First-principles data

With r2SCAN, we obtain for a (11-20) slab of SrPdWO6 [P312] (terminated by O over O) a surface energy per unit area of 1.2 J/m^2.
With r2SCAN with HSE06 band edges, we obtain for substitutional vanadium on the aluminum site in Al4CO4 [Cmc2_1] (site 4a at 0 0.4 0.08, in the growth that favours it most) a formation energy with the Fermi level at midgap of 3.13 eV.
Calculations on Mg on Sc's site next to N on O's site in cubic Sc2O3 [Ia-3] with r2SCAN yield a triple donor level (3+/2+) above Ev of 0.36 eV, a double donor level (2+/+) above Ev of 1.40 eV, a donor level (+/0) above Ev of 1.41 eV, an acceptor ionization energy (0/−) of 1.37 eV and a double acceptor level (−/2−) above Ev of 2.07 eV.
With DD-RSH-CAM, we obtain for S_i in monoclinic Cu2SiS3 [Cc] (remark: further charges may be stable) a transition level (0/2−) above Ev of 2.24 eV and a transition level (0/2−) below Ec of 0.71 eV.
Calculations on V_S in SrCuScS3 [Cmcm] (site 8f at 0 0.37 0.56, in the growth that favours it most) with r2SCAN with HSE06 band edges (remark: further charges may be stable) yield a formation energy with the Fermi level at midgap of 2.25 eV.
With HSE06, we obtain for Al on Zn's site next to Sn on Ga's site in InGaZnO4 [P2/m] (an ordered alloy) a total magnetization for charge state q = +2 of 0 Bohr magnetons.
With r2SCAN with HSE06 band edges, we obtain for Cl_S in vysotskite (PdS) [P4_2/m] a donor level (+/0) above Ev of 0.83 eV and a donor ionization energy (+/0) of 0.02 eV.
With r2SCAN+rVV10, we obtain for Ni2SbTe2 [P6_3/mmc] an exfoliation energy of 28.1 meV/Å², an energy of exfoliation of 74 meV atom⁻¹, a density of states D(EF) of the free-standing layer of 0.41 per eV per atom, a single-layer work function Φ of 4.85 eV and a geometric thickness of one layer (without vdW radii) of 5.14 Å.
Calculations on a (10-10) slab of ScCrC2 [P6_3/mmc] (terminated by Cr (out of CrC2) over 2 C (out of CrC2) and 2 Sc) with r2SCAN yield a directionally averaged tensile surface stress of 2.3 N/m.
Calculations on Li_Mg in Mg4ZnO5 [C2/m] (site 4i at 0.2 0 0.8) with r2SCAN with HSE06 band edges (remark: further charges may be stable) yield an acceptor ionization energy (0/−) of 1.09 eV and an acceptor level (0/−) below Ec of 4.30 eV.
With r2SCAN with HSE06 band edges, we obtain for Mg_Bi in Bi6SeO12 [R-3] (in equilibrium with the phases into which the crystal would decompose) (remark: further charges may be stable) a formation energy with the Fermi level at midgap of 0.62 eV.
Calculations on a chemically disordered alloy of Pb0.733Cr0.267Te [Fm-3m] with r2SCAN+rVV10 yield an average magnitude of the local Cr spin moment (atomic spheres) of 3.82 Bohr magnetons and an average magnitude of the local Te spin moment (atomic spheres) of 0.06 Bohr magnetons.
Calculations on In_Cd in Cu2CdGeSeS3 [Cm] with r2SCAN with HSE06 band edges yield a donor level (+/0) above Ev of 1.40 eV and a donor ionization energy (+/0) of 0.01 eV.
With r2SCAN+U+rVV10, we obtain for a (2 0 -1) slab of VF4 [P2_1/c] (terminated by F over F, F, V and F) a shift of the outer F atoms toward the vacuum, relative to the slab midplane of 0.05 Å.
Calculations on the (0001) surface of CaCrF6 [R-3] (ending in half a plane of Ca over 3 F, from the bulk band edges) with r2SCAN+U yield an E_vac − E_CBM of 7.6 eV.
Calculations on V_Cd in Mg2CdZnSe4 [I-42m] with r2SCAN+rVV10 with HSE06 band edges yield a zero-phonon energy for electron capture at a centre of charge -1 of 1.09 eV, a Franck–Condon shift for electron capture at charge -1 of 0.49 eV, an average vibrational quantum for electron capture by a centre of charge -1 of 25 meV, a lower-bound Huang-Rhys factor for capture of an electron by the defect with charge -1 of 19.4, a classical nonradiative multiphonon (NMP) barrier for electron capture in charge state -1 of 0.18 eV and a peak emission energy Eem for electron capture at charge -1 (if radiative) of 0.60 eV.
With HSE06, we obtain for F_Se in Cu2CdGeTe2Se2 [Fmm2] a donor level (+/0) above Ev of 0.59 eV and a donor ionization energy (+/0) of 0.02 eV.
With DD-RSH-CAM, we obtain for Na_Hf in monoclinic HfO2 [P2_1/c] (remark: further charges may be stable) a donor level (+/0) above Ev of 1.36 eV, a donor ionization energy (+/0) of 5.51 eV, an acceptor ionization energy (0/−) of 2.25 eV, an acceptor level (0/−) below Ec of 4.61 eV, a transition level (−/3−) above Ev of 2.30 eV and a transition level (−/3−) below Ec of 4.56 eV.
Calculations on Cl_O in CuAsO4 [C2/m] (site 4i at 0.15 0 0.59) with r2SCAN+rVV10 with HSE06 band edges (remark: further charges may be stable) yield an unpaired-spin count for q = +1 of 0.00 and an unpaired-spin count for q = 0 of 1.
With HSE06, we obtain for V_Al in InAlP2 [P-4m2] (remark: further charges may be stable) a transition level (3+/+) above Ev of 0.33 eV, a transition level (3+/+) below Ec of 1.94 eV, a transition level (+/3−) above Ev of 1.31 eV and a transition level (+/3−) below Ec of 0.96 eV.
Calculations on Cu vacancy in CuMg2InS4 [I-42m] with r2SCAN with HSE06 band edges (remark: further charges may be stable) yield a zero-phonon energy for electron capture at a centre of charge 0 of 1.96 eV, a Franck–Condon shift for electron capture at charge 0 of 0.11 eV, a peak emission energy Eem for electron capture at charge 0 (if radiative) of 1.85 eV and a free-to-bound emission linewidth at 300 K (electron capture in charge state 0) of 0.18 eV.
Calculations on a (1 1 0) slab of distorted-rutile NbO2 [I4_1/a] (terminated by O over O and Nb) with r2SCAN yield a mean surface excess energy per unit area of 1.18 J/m^2 and a mean direction-averaged surface stress (tensile positive) of -0.1 N/m.
Calculations on Se on Br's site in alpha-TiNBr [Pmmn] (in equilibrium with the phases into which the crystal would decompose) with r2SCAN+rVV10 with HSE06 band edges yield a formation energy in the +2 charge state with the Fermi level at the valence band maximum of 0.90 eV, a formation energy in the +1 charge state with the Fermi level at the valence band maximum of 1.10 eV, a formation energy in the 0 charge state with the Fermi level at the valence band maximum of 1.64 eV and a formation energy in the -1 charge state with the Fermi level at the valence band maximum of 2.02 eV.
With r2SCAN+rVV10, we obtain for AmS2Br2 [C2/m] a magnetic moment of 0.0 Bohr magnetons per atom.